r²SCAN gives RhCaGe2 in Immm a N(EF) of 0.50 per eV per atom. r²SCAN gives ZnAu5Pd4 in P4/mmm a N(EF) of 0.43 per eV per atom.